Calculated properties

1. CdSbO2Cl (P21/m), (010) surface, 10.0 Å film: DFT-HSE06 electron affinity χ 3.20 eV
2. Li2TlCl3, (010) film, about 8 Å thick (on the ordered crystal's own axes), with Cs for the outermost Tl: DFT-PBEsol electron affinity χ 1.63 eV
3. (010) Cd3S2Te surface (Fdd2, no. 43), film 6.4 angstroms in thickness: DFT-PBEsol electron affinity χ 3.96 eV
4. (010) Bi3SbSe6 surface (P2_1/m, no. 11), film 6.1 angstroms in thickness: N12 (remark: doubtful: the cells may differ in a second way, such as a distortion that only some of them made, so their differences needn't come from the stated change) electron affinity χ 3.76 eV
5. V2O5 (divanadium pentoxide) (C2/m, no. 12), ultrathin sheet, N = 2 layers: rVV10 electron affinity χ 6.96 eV; vs experiment: V2O5 (Pmmn): electron affinity = 6.46 eV
6. (010) CdMgS2 surface (Pna2_1, no. 33), film 12.2 angstroms in thickness: HSE12 electron affinity χ 3.36 eV
7. RaSnF6 (R-3), (11-20) surface, 3.8 Å film: DFT-HSE06 electron affinity χ 2.81 eV
8. (11-20) MgPb2SSe2 surface (P3m1, no. 156), film 6.1 angstroms in thickness: DFT-r2SCAN electron affinity χ 3.73 eV